At the r²SCAN shifted to the HSE06 gap+SOC level, Ca8AuAs5 (space group I-4) shows a zero-frequency electronic refractive index of 3.20, an ε∞ of 10.2, a real part of the complex refractive index at 589 nm of 3.85, a long-wavelength birefringence of 0.101, a birefringence at a wavelength of 589 nm of 0.040 and an absorption threshold for vertical transitions at α = 1 μm⁻¹ of 1.37 eV.

According to r²SCAN+U, Ba4Cu3SnO9 (space group Pm-3n) has a Ba-site Vzz of -11.3 ×10²¹ V/m², a ηQ(Ba) of 0.01, an unsigned quadrupole coupling constant (QCC) of Ba of 64.5 MHz, a highest Ba NQR frequency of 32.2 MHz, a Cu-site Vzz of -3.66 ×10²¹ V/m² and a ηQ(Cu) of 0.22.

At the r²SCAN+rVV10 level, C6H24Cl6N3Sb (space group P-1) shows a calculated band gap of 3.95 eV.

At the r²SCAN level, NpSi (space group Cmcm) shows a volume-normalised absorption cross-section of a small spherical particle in water over 400–700 nm of 13 μm²/μm³ and a volume-normalised absorption cross-section of a small spherical particle in water over 700–1350 nm of 5.9 μm²/μm³.

According to r²SCAN, EuPdIn (space group Pnma) has a mean Bader atomic volume of europium of 20.8 Å³, a mean Bader atomic volume of palladium of 26.0 Å³ and a mean Bader atomic volume of indium of 24.1 Å³.

At the r²SCAN shifted to the HSE06 gap level, Ca6AuN3Br2 (space group P-3m1) shows a n(E ⊥ c) at 589 nm of 3.07 and a refractive index at 589 nm for light polarized along c of 2.73.

According to r²SCAN, CaRuO3 (space group R-3c) has an unsigned quadrupole coupling constant (QCC) of Ru of 13.1 MHz, a highest Ru NQR frequency of 3.93 MHz, an O-site Vzz of 9.07 ×10²¹ V/m², a ηQ(O) of 0.03, an unsigned quadrupole coupling constant (QCC) of O of 5.62 MHz and a highest O NQR frequency of 1.68 MHz.

At the r²SCAN+rVV10 level, Tl3YCl6 (space group C2) shows a distance to the convex hull of 76 meV atom⁻¹, a crystal binding energy relative to isolated atoms of 3.70 eV atom⁻¹, a ρ of 4.37 g/cm³ and a formation energy per atom including spin-orbit coupling of -1.722 eV atom⁻¹.

According to r²SCAN, Au2GaBi (space group Pmmn) has an electronic density of states at the Fermi level N(EF) of 0.36 per eV per atom.

According to r²SCAN, the 119Sn Mössbauer spectrum of Li2Cr2SnO6 (space group Cmce) has a chemical isomer shift of tin relative to SnO2 or CaSnO3 of 0.37 mm/s, a ΔEQ(Sn) of 1.07 mm/s, a Sn-site Vzz of -11.9 ×10²¹ V/m² and a ηQ(Sn) of 0.76.

According to r²SCAN+U, Sr7CaMn3Ti5O24 (space group Cm) has a number of electrons in occupied 3d states per Mn atom of 4.8, a Mn 3d-band center vs. VBM (occupied states) of -4.24 eV, a number of electrons in occupied 3d states per Ti atom of 1.9, a Ti 3d-band center vs. VBM (occupied states) of -3.42 eV, a number of electrons in occupied 2p states per O atom of 5.1 and an O 2p-band center vs. VBM (occupied states) of -2.35 eV.

According to r²SCAN, LaMoN3 (space group Pm) has a conduction-band density-of-states effective mass of 0.56 m0, an effective density of states at the conduction band edge at 300 K of 1e+19 cm^-3, an energy separation between the two lowest conduction bands of 1.53 eV, a hole eff. mass of 1.0 m0, a mh* (DOS) of 1.9 m0 and a 300 K effective density of valence-band states NV of 6.7e+19 cm^-3.

According to r²SCAN, Zr2Ru5SiB2 (space group P4/mbm) has a plasma energy of 3.39 eV, a root mean square (RMS) electron velocity on the Fermi surface of 4.15 ×10⁵ m/s, a product of resistivity and mean free path of 19.7 ×10⁻¹⁶ Ω m², a min. plasma freq. of 2.29 eV, a Drude plasma energy (maximum over directions) of 4.90 eV and a product of resistivity and electron mean free path along the most favourable axis of 10.7 ×10⁻¹⁶ Ω m².

At the r²SCAN level, Sc2Ga3Al (space group Fmmm) shows a shear modulus μ of 60.8 GPa, a Young's modulus E of 149 GPa, a Poisson's ratio of 0.22, a ρ of 5.13 g/cm³, a bulk modulus (K) of 87.8 GPa and a Ranganathan–Ostoja-Starzewski anisotropy index of 0.45.

According to r²SCAN+rVV10, RbK2AgBr4 (space group Cmcm) has a mean Bader charge on rubidium atoms of 0.86 e, a mean Bader charge on potassium atoms of 0.83 e, a mean Bader charge on silver atoms of 0.43 e and a mean Bader charge on bromine atoms of -0.74 e.

At the r²SCAN level, Ba2InSn3 (space group Cm) shows a plasma energy of 2.88 eV, a root mean square (RMS) electron velocity on the Fermi surface of 5.18 ×10⁵ m/s, a product of resistivity and mean free path of 31.8 ×10⁻¹⁶ Ω m², a min. plasma freq. of 2.65 eV, a Drude plasma energy (maximum over directions) of 3.01 eV and a product of resistivity and electron mean free path along the most favourable axis of 29.5 ×10⁻¹⁶ Ω m².